We ran r2SCAN+rVV10//rev-vdW-DF2 on the reaction MoF6* + SiI3* → MoF5* + SiFI3* on Si-terminated tetragonal MoSi2(112) (remark: the same calculation in rev-vdW-DF2 missed its lab check; only an estimate, as no saddle converged; further bonds break past the saddle) and found that its activation barrier from the separately adsorbed reactants is 1.49 eV.
We ran HSE06-D3(BJ)//r2SCAN+rVV10 with a ωB97M-V cluster correction on the etch step (*Ge)2(*GeH)SiH + HF(g) → (*Ge)(*GeH)SiHF + *GeH (HF breaking the Si-Ge back bond) on Si0.5Ge0.5(100)-(2×1), with one H on each dimer atom (at the Si that starts bonded to H at 1.49, Ge at 2.38, Ge at 2.39 and Ge at 2.45 Å, whose 2.39 Å bond breaks, 1.22 nm² cell) (remark: r2SCAN+rVV10 missed its lab check on barriers; one random arrangement of the alloy) and found that its activation barrier (from the adsorbed state) is 1.75 eV, its transition-state energy (relative to the separated reactants) is 1.56 eV, its reverse barrier is 2.04 eV and its overall barrier (largest rise from any state to a later one) is 1.75 eV.
When the reaction Ge2H6(g) → GeH3* + GeH3* (dissociative adsorption; the two halves go to facing atoms of two dimer rows) at whichever two nearby dimer atoms give the lowest path (bare Ge and bare Ge) on clean Ge(001)-(2×1) (2.56 nm² cell) is calculated with r2SCAN+rVV10, the zero-point correction to the activation barrier (from the adsorbed state) is 0.00 eV, the zero-point correction to the transition-state energy (relative to the separated reactants) is 0.01 eV, the zero-point correction to the adsorption energy before reaction is 0.00 eV and the zero-point correction to the reaction energy (from the separated reactants to the product) is 0.02 eV.
When substitutional Ge on the N site (Ge(N)) in wurtzite gallium(III) nitride (P6_3mc) (charge 0, spin 1/2, about C1 symmetry, nucleus: Ga with 3 N at 1.93 to 1.96 Å and 1 Ge at 2.26 Å, 2.26 Å from the atom with the most spin) is calculated with PBEsol on HSE06 geometries, the quadrupole coupling eQVzz/h of ⁶⁹Ga is 10.2 MHz and the net spin on the atom (in its Voronoi cell) is 0.038 electrons.
We ran r2SCAN on InGaZnO4 (space group R3m) with 6.25% Si substitution on the Zn sublattice (7.7×10²⁰ cm⁻³) (crystal with Ga and Zn in separate layers, periodic array of neutral dopants, at the undoped r2SCAN lattice, site symmetry m, no spin-orbit coupling) (remark: not checked against measurements) and found that its shift of the valence band edge on doping (aligned at the host's cores) is -0.054 eV, its spectral weight kept by the valence band edge is 78 %, its share of the valence band edge on Si is 0.1 %, its shift of the conduction band edge on doping (aligned at the host's cores) is -0.066 eV, its spectral weight kept by the conduction band edge is 98 % and its share of the conduction band edge on Si is 0.4 %.
We ran HSE06 on P_Se in free-standing monolayer 1T-SnSe2 (remark: not checked against measurements) and found that its formation energy when neutral (from black P and solid Se) is 2.10 eV.
We ran r2SCAN on an O atom (bonded to 2 In and 2 Zn; 3.38 Å from the defect) at an O vacancy holding one H (charge -1; as H on metal; the missing O was bonded to 1 In, 1 Ga and 2 Zn; nearest metals In at 1.4 Å, In at 2.1 Å, In at 2.1 Å, Zn at 3.0 Å and Ga at 3.4 Å) in amorphous 4:2:3 indium-gallium-zinc oxide (remark: not checked against measurements; a learned potential made the glass; metals trap two of the electrons, and in HSE06 such forms are almost never as stable as charge +1; without the cell's charged background, about 0.2 eV higher per unit of positive charge; with the core hole its sign may differ) and found that its initial-state O 1s binding-energy shift (relative to its element's mean in the defect-free film) is -0.46 eV and its initial-state O 1s binding-energy shift (relative to the same atom without the defect) is -0.11 eV.
When the ligand transfer O* + SOCl2 → O-SOCl* + Cl*, which hands Cl to a top Mo atom (originally bonded to 6 O) on unmodified α-MoO3(010) surface (1.29 nm² cell) is calculated with rev-vdW-DF2//r2SCAN+rVV10 (remark: not checked against measurements; the slab may be too thin), the adsorption energy before reaction (negative if bound) is -0.21 eV and the reaction energy (from the separated reactants to the product) is 1.30 eV.
We ran rev-vdW-DF2//r2SCAN+rVV10 on the reaction HF(g) → HF(surface, split or whole) on HF/SiO2(0001) (α-quartz, 0.7 molecules nm⁻² adsorbed on the clean siloxane-bridged surface) (1.44 nm² cell) (remark: not checked against measurements; a rebuilt layer, which a real surface needn't reach) and found that its mean reaction energy (from zero up to this coverage) is -1.34 eV.
When P21/c Hf0.5Zr0.5O2 with 6.25% of the cations replaced by Ti (clamped to the polar phase's (111) plane at +3% biaxial strain, in its own lowest orientation, one quasi-random Hf15Zr15Ti2O64 cell) is calculated with HSE06 on r2SCAN+rVV10 geometries (remark: not checked against measurements), the energy relative to the polar Pca21 film is -34.8 meV per formula unit.
We ran r2SCAN ΔSCF on HSE06 geometries on an O atom (bonded to 2 Al at 1.69 to 1.71 Å with an angle of 98°; 2.9 Å from the defect's centre; 5.1 Å into the amorphous Al2O3 from the interface at the Ga face (0001) of GaN) at an O vacancy (charge +2; 4.8 Å into the amorphous Al2O3 from the interface at the Ga face (0001) of GaN) in a stack of Al2O3-covered GaN(0001) (remark: atoms' shifts narrowly missed their lab check; one small model of the interface; the glass has partly ordered; includes a wider rearrangement of the stack) and found that its core-level O 1s binding-energy shift (relative to the mean line inside the amorphous Al2O3 without the defect) is -1.31 eV.
When an O atom (bonded to 1 In and 2 Ga at 1.84 to 2.25 Å) in amorphous InGaZnO4 of low density (4.75 g/cm³) (defect-free, quenched sample 3) is calculated with HSE06 on r2SCAN geometries (remark: such values missed their lab check; a learned potential made the glass), the quadrupole coupling C_Q of ¹⁷O is 5.46 MHz.
We ran HSE06 on N on Se's site next to Ta on W's site in 2H-WSe2 (P63/mmc) (2H polytype, at the measured lattice, charge -1, Cs symmetry, local vibrational mode: the 2nd highest of 4) and found that its harmonic wavenumber is 595 cm-1.
We ran RPBE//rev-vdW-DF2 on the surface reaction Al(N(CH3)2)2(ads) + TaCl5(ads) → Al(N(CH3)2)2Cl(ads) + TaCl4(ads) on Al-terminated Al3Ta(110) (remark: this method puts whole depositions too far uphill; the program warned about an electronic state) and found that its reaction energy (each species adsorbed separately) is -1.38 eV.
When the dissociative attachment of a free electron to ClNO2 (gas phase, products NO2⁻ and Cl) is calculated with ωB97M-V//ωB97X-D3(BJ) (remark: not checked against measurements), the thermochemical threshold energy at 0 K is -0.82 eV.
When the gas-phase dissociative ionization e⁻ + In(EtCp)Me → InMe⁺ + EtCp + 2 e⁻ is calculated with ωB97M-V//ωB97X-D3(BJ) (remark: not checked against measurements), the thermochemical threshold energy at 0 K is 8.49 eV.
When an In atom (bonded to 6 O at 2.11 to 2.37 Å) in amorphous 3:1:1 indium-gallium-zinc oxide (defect-free, quenched sample 4) is calculated with r2SCAN (remark: such values missed their lab check, which had only other elements; a learned potential made the glass), the quadrupole coupling C_Q of ¹¹⁵In is 165 MHz and the field-gradient asymmetry η is 0.38.
We ran r2SCAN+rVV10 on a free-standing TiO2(110) thin film (rutile, P42/mnm, 4 cation layers) (2×1 cell, with 4 H2O taken up on each face per 38 Å² cell) (remark: not checked against measurements) and found that its surface stress along the cell's 5.90 Å edge (positive if tensile) is 0.34 N/m, its surface stress perpendicular to the cell's 5.90 Å edge (positive if tensile) is -0.07 N/m and its magnitude of the shear surface stress along the cell's 5.90 Å edge is 0.00 N/m.
When an O atom (bonded to S, and to Si of the surface) of intact adsorbed SOCl2 on clean Si(100)-p(2×2) with buckled dimers (coverage 0.85 per nm²) is calculated with PBEsol ΔSCF on r2SCAN+rVV10 geometries (remark: its lab check passed, but had no case like this; at best metastable, as a reacted form is lower; a bond of the surface opens; less sure, as electrons probably drifted into a level that the hole pulls down), the core-level O 1s binding energy (from the vacuum level of the adsorbate-free surface, calibrated to one measured line) is 537.17 eV.
We ran RPBE//rev-vdW-DF2 on an adlayer of SiF on Ir(111) (1.03 nm² cell) (remark: the surface itself rearranges; at best metastable in rev-vdW-DF2; a forced packing, past saturation) and found that its mean formation energy per adsorbate (15.5 per nm², against HF(g), SiH4(g) and H2(g)) is -1.05 eV.
When the gas-phase reaction TiI4 + SiH4 → TiHI3 + SiH3I is calculated with PBE0-D3(BJ) (remark: not checked against measurements; the saddle lies below the separated products), the activation enthalpy at 298 K (one step, from separated reactants) is 90.1 kJ/mol and the activation entropy at 298 K and 1 bar (one step, from separated reactants) is -137 J/(mol K).
When the reaction MoOCl4 → MoOCl3* + Cl* at a full inhibitor layer of butylphosphonic acid (bound by BuPO3H2 → PC4H10O3* + ½ H2; 5.4 per nm²), less one molecule per cell, on bare W(110) (1.48 nm² cell, gas at 10 Pa) is calculated with transition-state theory on rev-vdW-DF2//r2SCAN+rVV10 (remark: not checked against measurements; a product has no bond to the surface, and might desorb; each molecule is taken to wait as the bound ion; the adsorbed precursor is ionized, so this holds only at about one per cell; the inhibitors move aside, over an unknown barrier; the product can fall back, so it assumes a further step that takes 1 s; the reference layer relaxed to a lower form; with estimated vibrations), the log10 of the net rate per site in s⁻¹, ignoring competing reactions (250 °C) is -0.4, the log10 of the net rate per site in s⁻¹, ignoring competing reactions (400 °C) is -0.5 and the log10 of the net rate per site in s⁻¹, ignoring competing reactions (550 °C) is -0.7.
When a Fe atom (bonded to 10 C) of gaseous bis(cyclopentadienyl)iron (FeCp2) (isolated molecule) is calculated with r2SCAN on r2SCAN+rVV10 geometries, the Bader charge of Fe (ground state) is 0.80 e and the Bader charge of Fe (with the core hole, counting its charge) is 0.74 e.
We ran rev-vdW-DF2 on the reaction SiClOC(CH3)(CHC(CH3)(O))* → acac* + SiCl* on Co/Si-terminated CoSi2(110) (acac: acetylacetonate) (remark: this method missed its lab check) and found that its activation barrier from the adsorbed reactant is 0.77 eV.
We ran optB88-vdW//r2SCAN+rVV10 on the reaction [C5H7O2]* + Ru(tmm)(CO)3 → [C5H7O2]Ru(tmm)(CO)2* + CO (Ru(tmm)(CO)3 = tricarbonyl(trimethylenemethane)ruthenium) at a full inhibitor layer of acetylacetone (enol) (bound by Hacac + OH* → C5H7O2* + H2O; 3.0 per nm²), less one molecule per cell, on hydroxylated monoclinic ZrO2(-111) with 4.5 bridging OH nm⁻² (1.33 nm² cell) (remark: not checked against measurements; the reference layer relaxed to a lower form) and found that its reaction energy (from the separated reactants to the adsorbed products) is 1.02 eV and its reaction energy (from the separated reactants to the separated products) is 0.94 eV.
When adsorbed atomic F on the (111) surface of Cu (Fm-3m) (unreconstructed, with the A step (close-packed, with a square microfacet), on the vicinal (557) surface with terraces 12.4 Å wide, one F per 7.6 Å of step, with F at the step, bonded to 2 Cu of the step's edge) is calculated with PBEsol (remark: not checked against measurements), the energy relative to its best terrace site is -0.39 eV.
When Li2PdH2 (I4/mmm) (r2SCAN structure) is calculated with HSE06 + Boltzmann transport with a constant mean free path (remark: the same calculation in r2SCAN missed its lab check; so anisotropic that a polycrystal's value can lie far from the mean), the apparent carrier density from the size of the mean Hall coefficient at 295 K is 0.947 ×10²² cm⁻³ and the Hall mobility at 295 K per nm of mean free path is 1.69 cm²/(V s).
We ran LC-ωPBE-D3(BJ)/SMD//B3LYP-D4 on the aqueous cleavage of the Ge-O bond of GeF3-OSiH3 (a cluster model of SiGe's oxide) by F⁻ (3 further explicit waters, etchant at 1 mol/L, associative path) (remark: this method missed its lab check) and found that its Gibbs energy of the fourth transition state relative to the separated reactants (Ge-O breaks, 25 °C) is -31.9 kJ/mol and its Gibbs energy of the product complex relative to the separated reactants (25 °C) is -57.9 kJ/mol.
When one Ag atom on free-standing monolayer 1H-MoS2 with O substituting both S atoms of one column is calculated with RPBE on r2SCAN+rVV10 geometries (remark: not checked against measurements), the barrier to pass through the sheet from where it lands is 6.53 eV.
When an isolated pair of neutral Li and Sc atoms (lowest electronic state found, the interaction energy over the bare nuclei's repulsion) is calculated with scalar-relativistic r2SCAN (remark: not checked against measurements), the screening function (1.3 Å apart) is 0.00854, the screening function (1.4 Å apart) is 0.00628, the screening function (1.5 Å apart) is 0.00469, the screening function (1.6 Å apart) is 0.00349, the screening function (1.8 Å apart) is 0.00166 and the screening function (2 Å apart) is 0.000257.
When substitutional P on the O site (P(O)) in tetragonal lead titanium oxide (P4mm) (on the 1b site with 1 Ti neighbours at a mean 1.76 Å, in the growth that favours it most, with chemical potentials relative to the elements of -2.64 eV for P and -2.69 eV for O) is calculated with r2SCAN with HSE06 band edges (remark: not checked against measurements), the formation energy with Fermi level at valence band top (charge +3) is 1.66 eV, the formation energy with Fermi level at valence band top (charge +2) is 2.94 eV, the formation energy with Fermi level at valence band top (charge +1) is 4.54 eV, the formation energy with Fermi level at valence band top (charge 0) is 5.85 eV and the formation energy with Fermi level at valence band top (charge -1) is 7.19 eV.
When a Zn atom (neighbours O at 1.91 and 1.93 Å; H at 1.64 Å; nearest metal Zn at 2.57 Å; 1.64 Å from the defect) at an O vacancy holding one H (charge -1; as H on metal; the missing O was bonded to 4 Zn; nearest metals Zn at 1.1 Å, Zn at 1.6 Å, Zn at 2.2 Å, Zn at 3.2 Å and Zn at 3.3 Å) in amorphous In-Ga-Zn oxide (In:Ga:Zn = 1:1:4) is calculated with HSE06 on r2SCAN geometries (remark: such values missed their lab check; a learned potential made the glass; metals trap two of the electrons, and in HSE06 such forms are almost never as stable as charge +1; includes a lasting rearrangement of the glass), the quadrupole coupling C_Q of ⁶⁷Zn is 33.7 MHz and the field-gradient asymmetry η is 0.05.